compound	space group	case	method	remark	result
Si3N4 on polar GaN surfaces	-	Si atom (bonded to 3 N at 1.73 to 2.10 Å and 1 Ga at 2.52 Å; 2.5 Å from the defect's centre; 1.7 Å into the amorphous Si3N4 from the interface at the Ga face (0001) of GaN) at a Ga dangling bond (backed by three N) (charge -1; 0.5 Å into the GaN from the interface at the Ga face (0001) of GaN) in a stack	r2SCAN ΔSCF on HSE06 geometries	atoms' shifts narrowly missed their lab check; one small model of the interface; the defect has rebonded away from its first site; the frozen core made Si's shifts 12% too large in test molecules	Si 2p binding energy shift relative to the average inside the defect-free amorphous Si3N4 -0.93 eV
GaAs (gallium monoarsenide)	-	beryllium dopant on a gallium site	DFT-HSE06	not checked against measurements	highest stable charge state 0.00 e; lowest stable charge state -1 e
gaseous SiCl3(OMe)⁻	-	doublet, anion of: trichloro(methoxy)silane	ωB97X-D3(BJ)	-	maximum Cl-Si-O angle 104 °
atomic H adsorbed on α-cristobalite SiO2(101) with 4.9 NH2 per nm²	-	coverage 0.61 per nm²	r2SCAN+rVV10	not checked against measurements; the surface is metastable, as it has a lower form	energy of adsorption, negative when adsorption is favorable -0.15 eV; adsorption energy E_ads, with ½ E(H2) as the adsorbate reference 2.19 eV
diamond cubic Si	Fd-3m	interstitial Al, charge +1, Td symmetry	PBEsol at r2SCAN's lattice	-	average Al–Si bond length (4 bonds of the defect Al, 64-site supercell, single k-point) 2.486 Å
monoclinic ZrO2(-111), hydroxylated (4.5 bridging OH per nm²)	-	HfCl4 adsorbed on a full inhibitor layer of ethanol (bound by EtOH + OH* → C2H5O* + H2O; 4.5 per nm²), less one molecule per cell,, A = 1.33 nm², P = 10 Pa	transition-state theory on ωB97M-V//r2SCAN+rVV10	not checked against measurements; with estimated vibrations	log10(θ) at adsorption-desorption equilibrium for the intact molecule, 250 °C, reactions ignored 0.0
formation of Mo(OH)N* and H* from Mo(NH)(OH)* on the Mo/N-terminated β-Mo2N(001) slab	-	-	rev-vdW-DF2	this method puts whole depositions too far uphill	ΔE_rxn (species adsorbed separately) 0.20 eV
Mg at the coincidence interface of Rh(111) with O-terminated α-quartz SiO2(0001)	-	one solute atom per 0.81 nm², matched at 13:4 surface cells, rotated by 13.9°, SiO2 strained by -1.5% and -1.5%	DFT-PBEsol	the same calculation in r2SCAN missed its lab check; an idealized interface, with no sites tried inside the SiO2; a lower, rearranged form isn't counted; the fracture surfaces are metastable; the bare oxygen-rich face may have a lower form	solute-induced change in the work of separation per solute atom in the Rice-Wang model, solute on the Rh side after fracture (negative = embrittling) 0.19 eV
a Si dangling bond (backed by two Si and one O) near the interface of SiO2 on Si(001) (model 3)	-	0.7 Å into the Si from interface 2, total charge 0, reaction: Si• + HF → Si-F + H	DFT-r2SCAN	one path at one site in one model; the released atom ends up bonded, not free; not checked against measurements	EIS − E(DB⁰) − E(HF, gas) 0.27 eV; energy change from the isolated neutral dangling bond and gaseous HF to the final state -0.65 eV; asymptotic reaction energy (separated reactants to separated products) 0.16 eV
zinc-blende GeSi	F-43m	Y on Si's site, ordered model, charge +1, Y relaxed off the site	r2SCAN + T-matrix	not checked against measurements; rough, as its electronic state depends on the k-points; the real, disordered material conducts heat much less well; sensitive to a small gap between the defect's levels	resonant frequency of phonon–defect scattering 1.4 THz
amorphous InGaZnO4 generated with a cooling rate of 3 K/ps	-	Ga atom (bonded to 4 O; 3.34 Å from the defect) at an O vacancy (charge +2; the missing O was bonded to 2 In, 1 Ga and 1 Zn; nearest metals In at 2.0 Å, Zn at 2.1 Å, Ga at 2.3 Å, In at 2.8 Å and In at 2.8 Å)	DFT-r2SCAN	such values missed their lab check; a learned potential made the glass; includes a lasting rearrangement of the glass	⁷¹Ga C_Q 24.3 MHz; EFG tensor asymmetry 0.32
free-standing HfO2 slab (parent phase: non-polar orthorhombic Pbcn, orientation: (111), cation layers: 5)	-	orientation referred to a 4.9 Å × 5.7 Å × 5.2 Å cell, in-plane strain εxx = εyy = -1.5%, uncovered faces	one-shot HSE06 on r2SCAN+rVV10 orbitals and geometries	not checked against measurements	total energy of the uncleaved crystal at matching strain relative to that of undeformed monoclinic bulk (space group P21/c) 87.6 meV per cation
amorphous In-Ga-Zn oxide (In:Ga:Zn = 1:1:2)	-	Zn atom (bonded to 3 O; to 4 O without the defect; 2.17 Å from the defect) at an O vacancy (charge 0; the missing O was bonded to 1 In, 1 Ga and 2 Zn; nearest metals In at 1.5 Å, Zn at 2.2 Å, Zn at 2.3 Å, Ga at 2.7 Å and Zn at 3.5 Å)	DFT-r2SCAN	such values missed their lab check; a learned potential made the glass	C_Q(⁶⁷Zn) -18.4 MHz; EFG tensor asymmetry 0.50
TiSi2 (Strukturbericht C54), (131) twin boundary, S on Ti site	-	Ti site, 3.5 Å from GB plane, Γ = 1/(0.73 nm²), axes a < b < c	DFT-r2SCAN	not checked against measurements; the solute relaxes over 1 Å off that site	E_seg relative to a substitutional site in bulk TiSi2 (negative if bound) -0.07 eV
planar-constrained hexagonal h-GaN with 16.7% of the cations replaced by Ca and 16.7% by Ti	-	relaxed lattice parameters and positions (zero stress), one Ga32Ca8Ti8N48 SQS, no configurational averaging	DFT-PBEsol	not checked against measurements	a-axis lattice parameter 3.453 Å; unit-cell parameter c 4.599 Å
amorphous Si3N4 with 4.3 NH2 and 4.3 NH per nm²	-	reaction [C6H5S]* + HfCp(NMe2)3 → NMe2* + [C6H5S]Hf(C5H5)(NMe2)2 (HfCp(NMe2)3 = (cyclopentadienyl)tris(dimethylamido)hafnium) at a full inhibitor layer of benzenethiol (bound by PhSH + NH2* → C6H5S* + NH3; 3.4 per nm²), less one molecule per cell,, 1.16 nm² cell, gas at 10 Pa	transition-state theory on optB88-vdW//r2SCAN+rVV10	not checked against measurements; from a constrained structure, not a true saddle; its edge-sharing tetrahedra may be unusually reactive; one patch of a glass that a learned potential made; the slab has a lower form; with estimated vibrations	log10 k_fwd (k_fwd in s⁻¹, adsorbed reactant) at 250 °C -30.4
amorphous SiCN:H dielectric whose H atomic fraction is 39% (represented by Si36N22C28H54)	-	reaction Si-N + HF → Si-F + H-N of one molecule with one Si-N bond, lowest value found among bonds of this type	r2SCAN+rVV10	barely checked against measurements; the glass is a bond-switching model; probably about 0.2 eV too low, to judge by coupled cluster on molecules; the molecule may have easier ways to react	transition-state energy relative to the gas-phase molecule and pristine glass -0.36 eV
one Nb atom on free-standing monolayer h-BN with a single B vacancy whose 3 rim atoms are replaced by O	-	-	rev-vdW-DF2 on r2SCAN+rVV10 geometries	not checked against measurements; a trap on the path costs more to leave; assumes that the spin changes freely	energy barrier for passing through the monolayer from the landing site 0.76 eV
amorphous In-Ga-Zn oxide (In:Ga:Zn = 2:1:1)	-	Ga atom (bonded to 4 O and 1 H; to 4 O without the defect; 1.83 Å from the defect) at interstitial H (charge -1; as H on metal; nearest metals Zn at 1.6 Å, Ga at 1.8 Å, In at 3.0 Å, In at 3.2 Å and Zn at 3.3 Å)	HSE06 on r2SCAN geometries	such values missed their lab check; a learned potential made the glass; usually not the lowest form at this charge	⁷¹Ga C_Q 25.2 MHz
the 180° domain wall on (010) in polar orthorhombic (Pca21) Hf0.5Zr0.5O2	-	with the tetragonal pattern reversed and the polar layers in register, which is locally Pbca, cations ordered in planes that alternate along c, at -1% biaxial strain across the polar axis	DFT-PBEsol	not checked against measurements	domain wall energy per unit area -41.8 mJ/m²; barrier to translate the whole wall by one step with each O remaining in its original cation tetrahedron 454.8 mJ/m²; polarization change across the domain wall, O staying in its cation tetrahedron 115.0 μC/cm2
one Ir atom on free-standing pristine monolayer 1T-TiS2	-	-	rev-vdW-DF2 on r2SCAN+rVV10 geometries	not checked against measurements	energy barrier for passing through the monolayer from the landing site 1.30 eV; trans-sheet penetration energy barrier measured from the deepest adsorption or binding site 1.37 eV
HCOO adsorbed on Co(0001)	-	-	rev-vdW-DF2	-	Bader charge on the adsorbate (net) -0.64 e; ΔWF on adsorption, 0.85 nm² per adsorbate -0.32 eV; highest adsorbate normal-mode frequency (harmonic approximation) 2954 cm-1
an isolated pair of neutral Pd and Tl atoms	-	lowest electronic state found, relative to the separate atoms	scalar-relativistic r2SCAN	not checked against measurements	interatomic potential energy U(r) at r = 0.4 Å 8281.3 eV; interatomic potential energy U(r) at r = 0.45 Å 5778.1 eV; interatomic potential energy U(r) at r = 0.5 Å 4159.3 eV; interatomic potential energy U(r) at r = 0.6 Å 2313.0 eV; interatomic potential energy U(r) at r = 0.7 Å 1336.3 eV; interatomic potential energy U(r) at r = 0.8 Å 789.5 eV
clean Cu(111) surface	-	surface Cu atom (bonded to 9 Cu, and to C of the adsorbate; 0.1 Å above the adsorbate-free surface's top heavy atom; one of 2 alike) beside intact adsorbed tricarbonyl(1,3-cyclohexadiene)ruthenium, adsorbed at an areal density of 1.14/nm²	PBEsol ΔSCF on r2SCAN+rVV10 geometries	its lab check passed, but had no case like this; at best metastable, as a reacted form is lower	Cu 2p3/2 core-level binding energy relative to EF (calibrated against one experimental peak) 933.27 eV; XPS chemical shift of Cu 2p3/2 from the substrate component 0.46 eV
monoclinic CuAl	#12	randomly located copper vacancy defects (V_Cu), c = 3.0/100 per lattice site, or 6% relative to Cu sites only	r2SCAN on PBEsol geometries	-	estimated relative weight of Al states in the Fermi-level PDOS 28 %; estimated relative weight of Cu states in the Fermi-level PDOS 72 %
C54 TiGe2	Fddd	with a the shortest axis and c the longest	RPBE + Boltzmann transport	the same calculation in r2SCAN missed its lab check	EMFP at 295 K, ∥ a (ρλ product / phonon-limited resistivity) 8.74 nm; electron mean free path λ along b at 295 K, from the ρλ product and the phonon-limited resistivity 8.53 nm; λc at 295 K, electron mean free path from (ρλ)_c/ρph,c 10.1 nm; current-weighted average electronic mean free path in the a direction at 295 K 9.55 nm; current-weighted average electronic mean free path in the b direction at 295 K 9.48 nm; electron mean free path along [001], weighted by contribution to the current, at 295 K 11.1 nm
wurtzite AlN with O on 6.25% of the anion sites and compensating vacancies on 2.08% of the cation sites	-	(0001) film at -1% biaxial strain, Al47N45O3 cell	r2SCAN+rVV10	not checked against measurements	a-axis lattice parameter 3.073 Å; unit-cell parameter c 4.990 Å
NH2CH2CH2N(a) → NHCH2CH2N(a) + H(a) on NiAl(110)-Al/Ni	-	-	harmonic transition-state theory on optB88-vdW//rev-vdW-DF2	the same calculation in rev-vdW-DF2 missed its lab check on barriers	base-10 logarithm of the forward reaction rate constant in s⁻¹ at 200 °C 4.1; base-10 logarithm of the forward reaction rate constant in s⁻¹ at 300 °C 5.7; base-10 logarithm of the forward reaction rate constant in s⁻¹ at 400 °C 6.8; lg(k_rev/s⁻¹) at 300 °C, site-normalised, unit coverages 5.1
zinc-blende boron nitride	-	hydrogen interstitial, defects of charge -1 at 1 × 10²⁰ cm⁻³, no scattering by free electrons or holes	PBEsol (partly with r2SCAN force constants) + T-matrix and Boltzmann transport	the same calculation in r2SCAN missed its lab check on dopants that give free carriers; the defect's scattering is probably a little low	average phonon-defect relaxation rate 1/τ at 3 THz, force-constant change only 0.16 ns⁻¹; average phonon-defect relaxation rate 1/τ at 4 THz, force-constant change only 0.59 ns⁻¹; average phonon-defect relaxation rate 1/τ at 6 THz, force-constant change only 5.2 ns⁻¹; average phonon-defect relaxation rate 1/τ at 8 THz, force-constant change only 120 ns⁻¹; average phonon-defect relaxation rate 1/τ at 12 THz, force-constant change only 150 ns⁻¹; average phonon-defect relaxation rate 1/τ at 16 THz, force-constant change only 94 ns⁻¹
0.25 ML O(fcc)/Ir(111)-(2×2)	-	surface O atom (bonded to H, and to Si of the adsorbate; 2.0 Å above the adsorbate-free surface's top heavy atom) beside reacted SiH2Cl2 (split into ClHSi (on Ir and O), OH (with O from the slab, with no bond to the surface) and Cl (on Ir)), adsorbed at an areal density of 0.98/nm²	RPBE ΔSCF on r2SCAN+rVV10 geometries	its lab check passed, but had no case like this; other products may be lower	O 1s core-level binding energy relative to EF (calibrated against one experimental peak) 531.25 eV
one Ir atom on free-standing monolayer 1T-PtSe2 with one Pt vacancy	-	where it lands from above, in a periodic sheet of 47 atoms	HSE06+rVV10 on r2SCAN+rVV10 geometries	-	E_HOMO vs. vacuum level on the side with the atom -5.51 eV; E_LUMO − E_vac (atom side) -4.49 eV
adlayer of acac on Al-terminated θ-CuAl2(001)	-	1.46 nm² cell, acac: acetylacetonate	rev-vdW-DF2	the surface itself rearranges; lies above a mixture of thinner and denser layers in rev-vdW-DF2	work function at a coverage of 2.1 per nm² 3.48 eV; adsorbate Bader charge, averaged over the adlayer, at 2.1 adsorbates/nm² -2.55 e